Simulation summary

Task: estimate the LDA result for a (111)-oriented cubic ordered Mg0.75Cd0.25 surface (Pm-3m, cubic) (10.0 Å film).
Answer: surface energy 0.63 J/m2